DFT results

Within PBEsol, Co at the coincidence interface of Mo(001) with TiN(001) (one solute atom per 0.79 nm², matched at 8:9 surface cells, rotated by 45°, TiN strained by -0.7% and -0.7%) (remark: not checked against measurements; an idealized interface, with no sites tried inside the TiN) is found to have an E<sub>seg</sub>,min (from a bulk Mo substitutional site, negative if bound) of -2.45 eV.
Within r²SCAN on r²SCAN+rVV10 geometries, a surface Hf atom (bonded to 5 O and 2 F; 1.4 Å below the surface's top heavy atom; one of 4 alike) of fluorinated (001) surface of monoclinic HfO<sub>2</sub> with a bridging F coverage of 7.6 nm⁻² (remark: one of several forms of this termination; the surface is metastable, as it has a lower form) is found to have a Bader effective charge of hafnium in the ground state of 2.68 e and a Hf Bader charge (core-hole state, incl. hole charge) of 2.85 e.
Within optB88-vdW//rev-vdW-DF2, the reaction Al(acac)I2* → AlI2* + acac* on Al-terminated θ-CuAl2(001) (acac: acetylacetonate) (remark: the same calculation in rev-vdW-DF2 missed its lab check; an adsorbate has partly split; DFT didn't follow the whole path) is found to have an E<sub>TS</sub> − E<sub>IS</sub>, with the adsorbed reactant as initial state of 1.03 eV.
Within LDA, wurtzite Ga<sub>0.75</sub>Sc<sub>0.25</sub>N with 25% Al on the cation sublattice (zero pressure, one Ga<sub>24</sub>Sc<sub>12</sub>Al<sub>12</sub>N<sub>48</sub> SQS) (remark: not checked against measurements) is found to have a thickness-extensional coupling factor squared, k_t² of 10.6 %.
Within PBE0-D3(BJ)//ωB97X-D3(BJ), the gas-phase fragmentation of Te(CF<sub>3</sub>) into atomic tellurium and CF<sub>3</sub> (remark: not checked against measurements) is found to have a bond cleavage energy at 0 K of 2.11 eV.
Within optB88-vdW//rev-vdW-DF2, CFO(ads) → CF(ads) + O(ads) on the Co(0001) surface (remark: the same calculation in rev-vdW-DF2 missed its lab check) is found to have an E<sub>TS</sub> − E<sub>IS</sub>, with the adsorbed reactant as initial state of 0.96 eV.
the gas-phase ion-pair dissociation e⁻ + InHBr → InBr⁺ + H⁻ + e⁻ was studied in CCSD(T)//ωB97X-D3(BJ) (remark: not checked against measurements), where its thermochemical reaction threshold ΔE(0 K) equals 9.29 eV.
Within scalar-relativistic MP2, the Sc + Sc system (two neutral atoms in free space) (lowest state found, referenced to the free atoms) (remark: not checked against measurements; far from CCSD(T), as second order isn't enough) is found to have an interatomic potential energy U(r) at r = 1.4 Å of 14.01 eV.
Within r2SCAN, a Ga atom (bonded to 5 O; to 6 O without the defect; 2.25 Å from the defect) at an O vacancy holding one H (charge -1; as H on metal; the missing O was bonded to 3 Ga; nearest metals Ga at 1.8 Å, Ga at 2.0 Å, Ga at 2.3 Å, In at 2.8 Å and Ga at 2.9 Å) in amorphous In-Ga-Zn oxide (In:Ga:Zn = 1:4:1) (remark: such values missed their lab check; a learned potential made the glass; metals trap two of the electrons, and in HSE06 such forms are almost never as stable as charge +1; includes a lasting rearrangement of the glass) is found to have a quadrupole interaction constant C_Q of the ⁷¹Ga nucleus of -15.6 MHz and an electric-field-gradient (EFG) asymmetry η of 0.53.
Within r²SCAN ΔSCF on r²SCAN+rVV10 geometries, an N atom (bonded to 2 C and Zr, and to Mo of the surface; one of 3 alike) of intact adsorbed ZrCp(NMe2)3 on bare Mo(110) surface (adsorption density 0.89 nm⁻²) (remark: not checked against measurements) is found to have a N 1s binding energy plus the adsorbate-free surface's work function, minus the 1s binding energy of N bonded to 2 C and Zr in gas-phase ZrCp(NMe2)3 of 0.58 eV, an initial-state part of the N 1s shift (relative to N bonded to 2 C and Zr in gaseous ZrCp(NMe2)3, after adding the adsorbate-free surface's work function) of 2.69 eV and a final-state (screening) part of the N 1s shift (relative to N bonded to 2 C and Zr in gaseous ZrCp(NMe2)3, after adding the adsorbate-free surface's work function) of -2.11 eV.
An O atom (bonded to 2 In, 1 Ga and 1 Zn at 2.03 to 2.29 Å) in amorphous InGaZnO4 of low density (5.24 g/cm³) (defect-free, quenched sample 5) was studied in r2SCAN (remark: such values missed their lab check; a learned potential made the glass), where its ¹⁷O quadrupole coupling constant (C_Q) equals -1.86 MHz and its electric-field-gradient (EFG) asymmetry η equals 0.49.
HF<sub>2</sub>⁻-induced Si–H bond rupture in SiH(SiH<sub>3</sub>)<sub>2</sub>-H (a molecular model of silicon) in aqueous media (associative attack at 1 molar etchant, with 4 more water molecules included explicitly) was studied in LC-ωPBE-D3(BJ)/SMD//B3LYP-D4 (remark: this method missed its lab check; the change with temperature is unreliable), where its log10 of the Eyring rate constant per bond (s⁻¹) at 80 °C and 1 M etchant equals -0.8.